Computed values

C49 ZrSi2 (110), 14.3 Å thick film by PBE -> mean density of states in a window of roughly ±0.2 eV centred on EF 0.342 states/eV per atom
ordered CsI0.5Br0.5 (space group No. 139), I_Br⁰, (001) biaxial strain ε = -0.8%, 32-atom cell, relative to the pure elements by LDA (remark: doubtful: it includes the strain energy of another functional's geometry) -> formation energy E_f 0.29 eV
HgTe (space group F-43m), (110) surface, 11.5 Å film by PBEsol -> surface energy γ 0.20 J m-2
ordered InP0.8As0.2 (space group No. 160), Sn_P (site 4 of 4), 25% Sn substitution by PBEsol (remark: doubtful) -> M_tot per cell 0.255 μ_B, maximum local spin moment 0.091 μ_B
InBi intermetallic (space group No. 129) by PBE -> mean Fermi speed 6.463 10⁵ m/s
marcasite-type FeP2 (space group Pnnm), (010) surface, 14.0 Å film by PBEsol (remark: doubtful) -> avg. NN distance rNN 2.201 angstrom, slab thickness d between the centres of the outermost atoms 12.80 angstrom, minimum distance between any two atoms 2.116 angstrom
W2SeTe3 (space group P3m1), Bi substituting for Te (site 3 of 3), 1 in 12 by rev-vdW-DF2 (remark: doubtful) -> substitution energy 1.42 eV
Rb2ClBr (space group P4/mmm) by PBE0@PBE -> theoretical direct band gap 6.102 eV
ordered Cd0.25Zn0.75S0.5Se0.5 (space group No. 35) by r2SCAN (remark: doubtful: it includes the strain energy of another functional's geometry) -> ΔHf -0.87 eV atom⁻¹
magnesium oxide (MgO) by r2SCAN -> incompressibility 171 GPa; vs expt.: bulk modulus = 160 GPa (cubic)
Mn2P2As3Cl3 (space group P31m) by rev-vdW-DF2 -> magnetic moment per atom 0.87 μB per atom
TiHfCN (space group No. 160), v_C⁰ (next to 6 Ti), simulation box of 32 atoms by PBEsol -> average outward relaxation of the first-neighbor shell around the defect 0.102 angstrom, displacement d_max of the most displaced host atom 0.119 angstrom